Calculated properties

## Sr₂PtO₂S₂ [Imm2], -1% uniaxial strain along [001]
PBE results
first-shell O bond distance (max.): 2.110 Å
mean ε_trans: 0.223 %

## Pb2ZrSnO6 [P4/mmm]
LDA results
average electron effective mass: 0.27 m_0

## TiTaSi₄ [F222], -4.5% biaxial strain in the (001) plane, other dimensions held
PBE results
mean nearest-neighbour (NN) spacing: 2.516 Å
shortest bond length from Ta to its first coordination sphere: 2.560 Å
first-shell Ta bond distance (max.): 2.691 Å

## Sc2InAl2N5 [Immm], +3% uniaxial strain along [100], other dimensions held
r2SCAN results
average electron effective mass: 0.71 m_0